{"formula": "SrAg2Te2", "sg": "P-3m1", "case": "electrons", "xc": "HSE06+SOC", "largest ratio of power factor to scattering time at 300 K [×10¹⁰ W/(m K² s)]": 1.5, "largest ratio of power factor to scattering time at 600 K [×10¹⁰ W/(m K² s)]": 3.9, "largest ratio of power factor to scattering time at 900 K [×10¹⁰ W/(m K² s)]": 10}
{"formula": "Ti3Ba2O8", "sg": "C2/m, No. 12", "case": "hole-type charge carriers", "xc": "HSE06+SOC", "largest ratio of power factor to scattering time at 300 K [×10¹⁰ W/(m K² s)]": 15, "largest ratio of power factor to scattering time at 600 K [×10¹⁰ W/(m K² s)]": 30, "largest ratio of power factor to scattering time at 900 K [×10¹⁰ W/(m K² s)]": 36}
{"formula": "TaGaBa2O6", "sg": "Fm-3m, No. 225", "case": "hole-type charge carriers", "xc": "HSE06+SOC", "largest ratio of power factor to scattering time at 300 K [×10¹⁰ W/(m K² s)]": 35, "largest ratio of power factor to scattering time at 600 K [×10¹⁰ W/(m K² s)]": 64, "largest ratio of power factor to scattering time at 900 K [×10¹⁰ W/(m K² s)]": 79}
{"formula": "Ca2NBr", "sg": "R-3m, No. 166", "case": "n-type carriers", "xc": "HSE06+SOC", "largest ratio of power factor to scattering time at 300 K [×10¹⁰ W/(m K² s)]": 12, "largest ratio of power factor to scattering time at 600 K [×10¹⁰ W/(m K² s)]": 32, "largest ratio of power factor to scattering time at 900 K [×10¹⁰ W/(m K² s)]": 58}
{"formula": "HoAgTe2", "sg": "P-421m", "case": "electrons", "xc": "r2SCAN+SOC", "remark": "The undoped crystal's own electrons and holes change the coefficient by 10 μV/K or more up to 10¹⁸ per cm³ at 900 K, and the second set's often at heavier doping and lower temperature too. Those values hang on the gap, and on giving electrons and holes the same relaxation time. r2SCAN usually makes a gap too narrow. In the DFT code and without spin-orbit coupling, HSE06 gives these bands a gap of 1.42 eV", "largest ratio of power factor to scattering time at 300 K [×10¹⁰ W/(m K² s)]": 9.2, "largest ratio of power factor to scattering time at 600 K [×10¹⁰ W/(m K² s)]": 35, "largest ratio of power factor to scattering time at 900 K [×10¹⁰ W/(m K² s)]": 65}
{"formula": "InCu2BS4", "sg": "I-4, No. 82", "case": "hole-type charge carriers", "xc": "HSE06+SOC", "largest ratio of power factor to scattering time at 300 K [×10¹⁰ W/(m K² s)]": 41, "largest ratio of power factor to scattering time at 600 K [×10¹⁰ W/(m K² s)]": 69, "largest ratio of power factor to scattering time at 900 K [×10¹⁰ W/(m K² s)]": 78}
{"formula": "Ga3AgAs2Se2", "sg": "P-4m2, No. 115", "case": "n-type carriers", "xc": "HSE06+SOC", "largest ratio of power factor to scattering time at 300 K [×10¹⁰ W/(m K² s)]": 1.1, "largest ratio of power factor to scattering time at 600 K [×10¹⁰ W/(m K² s)]": 4.2, "largest ratio of power factor to scattering time at 900 K [×10¹⁰ W/(m K² s)]": 12}
{"formula": "β-UCdO4", "case": "n-type carriers", "xc": "r2SCAN+SOC", "remark": "The electrons are so heavy that they may hop rather than move in bands, which the calculation assumes", "largest ratio of power factor to scattering time at 300 K [×10¹⁰ W/(m K² s)]": 11, "largest ratio of power factor to scattering time at 600 K [×10¹⁰ W/(m K² s)]": 10, "largest ratio of power factor to scattering time at 900 K [×10¹⁰ W/(m K² s)]": 8.5}
{"formula": "rock-salt ErAs", "case": "hole-type charge carriers", "xc": "r2SCAN+SOC", "remark": "The undoped crystal's own electrons and holes change the coefficient by 10 μV/K or more up to 10²⁰ per cm³ at 300 K, up to 10²¹ at 600 K and up to 10²¹ at 900 K, and the second set's often at heavier doping and lower temperature too. Those values, of which some even have their sign reversed, hang on the overlap, and on giving electrons and holes the same relaxation time. r2SCAN can close a real gap. In the DFT code and without spin-orbit coupling, HSE06 gives these bands no gap", "largest ratio of power factor to scattering time at 300 K [×10¹⁰ W/(m K² s)]": 0.86, "largest ratio of power factor to scattering time at 600 K [×10¹⁰ W/(m K² s)]": 3.2, "largest ratio of power factor to scattering time at 900 K [×10¹⁰ W/(m K² s)]": 6.2}
{"formula": "LiTaO3", "sg": "Cmcm", "case": "electrons", "xc": "r2SCAN+SOC", "maximum S²σ/τ at 300 K for abs(S) ≥ 100 μV/K [×10¹⁰ W/(m K² s)]": 8.1}
{"formula": "Cd2OsC6N6", "sg": "P-31m, No. 162", "case": "n-type carriers", "xc": "r2SCAN+SOC", "largest ratio of power factor to scattering time at 300 K [×10¹⁰ W/(m K² s)]": 12, "largest ratio of power factor to scattering time at 600 K [×10¹⁰ W/(m K² s)]": 27, "largest ratio of power factor to scattering time at 900 K [×10¹⁰ W/(m K² s)]": 39}
{"formula": "tetragonal Ru2Si3", "case": "hole-type charge carriers", "xc": "HSE06+SOC", "largest ratio of power factor to scattering time at 300 K [×10¹⁰ W/(m K² s)]": 5.3, "largest ratio of power factor to scattering time at 600 K [×10¹⁰ W/(m K² s)]": 13, "largest ratio of power factor to scattering time at 900 K [×10¹⁰ W/(m K² s)]": 22}
{"formula": "GaSi3C3N", "sg": "Pm, No. 6", "case": "n-type carriers", "xc": "HSE06+SOC", "maximum S²σ/τ at 300 K for abs(S) ≥ 100 μV/K [×10¹⁰ W/(m K² s)]": 5.2, "maximum S²σ/τ at 600 K for abs(S) ≥ 100 μV/K [×10¹⁰ W/(m K² s)]": 15, "maximum S²σ/τ at 900 K for abs(S) ≥ 100 μV/K [×10¹⁰ W/(m K² s)]": 46}
{"formula": "SrInF5", "sg": "C2/c", "case": "electrons", "xc": "r2SCAN+SOC", "largest ratio of power factor to scattering time at 300 K [×10¹⁰ W/(m K² s)]": 3.3, "largest ratio of power factor to scattering time at 600 K [×10¹⁰ W/(m K² s)]": 9.0, "largest ratio of power factor to scattering time at 900 K [×10¹⁰ W/(m K² s)]": 16}
{"formula": "Y2C3N6", "sg": "R-3c, No. 167", "case": "n-type carriers", "xc": "HSE06+SOC", "largest ratio of power factor to scattering time at 300 K [×10¹⁰ W/(m K² s)]": 19, "largest ratio of power factor to scattering time at 600 K [×10¹⁰ W/(m K² s)]": 31, "largest ratio of power factor to scattering time at 900 K [×10¹⁰ W/(m K² s)]": 37}
{"formula": "PbK4F6", "sg": "R-3c, No. 167", "case": "hole-type charge carriers", "xc": "HSE06+SOC", "remark": "The holes are so heavy that they may hop rather than move in bands, which the calculation assumes", "largest ratio of power factor to scattering time at 300 K [×10¹⁰ W/(m K² s)]": 8.7, "largest ratio of power factor to scattering time at 600 K [×10¹⁰ W/(m K² s)]": 9.2, "largest ratio of power factor to scattering time at 900 K [×10¹⁰ W/(m K² s)]": 7.7}
{"formula": "Ba2Si3O8", "sg": "P21/c, No. 14", "case": "n-type carriers", "xc": "HSE06+SOC", "largest ratio of power factor to scattering time at 300 K [×10¹⁰ W/(m K² s)]": 2.8, "largest ratio of power factor to scattering time at 600 K [×10¹⁰ W/(m K² s)]": 7.9, "largest ratio of power factor to scattering time at 900 K [×10¹⁰ W/(m K² s)]": 12}
{"formula": "ZnSrBaAs2", "sg": "Cmc21, No. 36", "case": "n-type carriers", "xc": "HSE06+SOC", "largest ratio of power factor to scattering time at 300 K [×10¹⁰ W/(m K² s)]": 5.2, "largest ratio of power factor to scattering time at 600 K [×10¹⁰ W/(m K² s)]": 13, "largest ratio of power factor to scattering time at 900 K [×10¹⁰ W/(m K² s)]": 20}
{"formula": "Na4B2O5", "sg": "C2/c, No. 15", "case": "n-type carriers", "xc": "r2SCAN+SOC", "largest ratio of power factor to scattering time at 300 K [×10¹⁰ W/(m K² s)]": 3.0, "largest ratio of power factor to scattering time at 600 K [×10¹⁰ W/(m K² s)]": 8.5, "largest ratio of power factor to scattering time at 900 K [×10¹⁰ W/(m K² s)]": 15}
{"formula": "HgAg2SiSeS3", "sg": "Cm, No. 8", "case": "hole-type charge carriers", "xc": "r2SCAN+SOC", "remark": "The undoped crystal's own electrons and holes change the coefficient by 10 μV/K or more up to 10¹⁸ per cm³ at 600 K and up to 10¹⁹ at 900 K, and the second set's often at heavier doping and lower temperature too. Those values, of which some even have their sign reversed, hang on the gap, and on giving electrons and holes the same relaxation time. r2SCAN usually makes a gap too narrow. HSE06 gives these bands a gap of 1.33 eV", "largest ratio of power factor to scattering time at 300 K [×10¹⁰ W/(m K² s)]": 10, "largest ratio of power factor to scattering time at 600 K [×10¹⁰ W/(m K² s)]": 22, "largest ratio of power factor to scattering time at 900 K [×10¹⁰ W/(m K² s)]": 34}
{"formula": "TiI4O12", "sg": "P-1, No. 2", "case": "hole-type charge carriers", "xc": "r2SCAN+SOC", "largest ratio of power factor to scattering time at 300 K [×10¹⁰ W/(m K² s)]": 11, "largest ratio of power factor to scattering time at 600 K [×10¹⁰ W/(m K² s)]": 15, "largest ratio of power factor to scattering time at 900 K [×10¹⁰ W/(m K² s)]": 16}
{"formula": "HfLa2N2Se2", "sg": "I4/mmm, No. 139", "case": "n-type carriers", "xc": "r2SCAN+SOC", "remark": "The undoped crystal's own electrons and holes change the coefficient by 10 μV/K or more up to 10¹⁸ per cm³ at 900 K, and the second set's often at heavier doping and lower temperature too. Those values hang on the gap, and on giving electrons and holes the same relaxation time. r2SCAN usually makes a gap too narrow. HSE06 gives these bands a gap of 1.59 eV", "largest ratio of power factor to scattering time at 300 K [×10¹⁰ W/(m K² s)]": 7.6, "largest ratio of power factor to scattering time at 600 K [×10¹⁰ W/(m K² s)]": 20, "largest ratio of power factor to scattering time at 900 K [×10¹⁰ W/(m K² s)]": 39}
{"formula": "InBiTe2", "sg": "R3m, No. 160", "case": "hole-type charge carriers", "xc": "HSE06+SOC", "maximum S²σ/τ at 600 K for abs(S) ≥ 100 μV/K [×10¹⁰ W/(m K² s)]": 39, "maximum S²σ/τ at 900 K for abs(S) ≥ 100 μV/K [×10¹⁰ W/(m K² s)]": 77}
{"formula": "Sn2TlBr5", "sg": "I4/mcm, No. 140", "case": "hole-type charge carriers", "xc": "HSE06+SOC", "largest ratio of power factor to scattering time at 300 K [×10¹⁰ W/(m K² s)]": 17, "largest ratio of power factor to scattering time at 600 K [×10¹⁰ W/(m K² s)]": 26, "largest ratio of power factor to scattering time at 900 K [×10¹⁰ W/(m K² s)]": 31}